compound; case; method; TS bond length of the new Ge-Si bond [angstrom]; TS bond length of the new H-Si bond [angstrom]; TS bond length of the scissile Ge-H bond [angstrom]
(001)-oriented silicon with a clean 2×1 surface; reaction GeH3SiH3(g) → GeH2SiH3* + H* (dissociative adsorption) at the two atoms of one dimer (bare Si and bare Si), computational cell spanning 2.36 nm^2; r²SCAN+rVV10; 3.01; 1.58; 1.85